Calculated properties

Task: estimate the HSE12s result for the lanthanum yttrium copper silicide LaYCu₄Si₄ (space group Cmmm).
Answer: transverse speed of sound in a polycrystal 3.613 km/s and elastic Debye temperature 466.6 K

Q: What does DFT-PBEsol give for Cs₂HfBr₄ClI (space group I4mm)?
A: The transverse speed of sound in a polycrystal is 1.114 km/s and the elastic Debye temperature is 111.7 K.

Task: estimate the PET-MAD-S 1.6 (machine-learned potential) result for the niobium vanadium molybdenum silicide NbVMoSi₂ (space group Cmmm).
Answer: transverse speed of sound in a polycrystal 3.872 km/s and elastic Debye temperature 525.5 K

Q: What does MACE-MPA-0 (machine-learned potential) give for W2Ru2Cu3Ni (space group Fmmm)?
A: The transverse speed of sound in a polycrystal is 2.581 km/s and the elastic Debye temperature is 364.8 K.